{"formula": "ScGa₅N₆", "sg": "Cm, #8", "xc": "PBEsol", "cell volume per atom [A^3/atom]": 11.8}